Hf$_2$MnCo (P4/mmm) by LDA => density of states within about 0.2 eV of the Fermi level 0.609 states/eV per atom, mean Fermi velocity 2.663 10⁵ m/s
ZrN (I4/mmm), neutral N interstitial, under -0.75% of biaxial strain in the (001) plane, 32-atom cell, Zr-rich by PET-MAD-S 1.6 (machine-learned potential) => defect formation energy 7.21 eV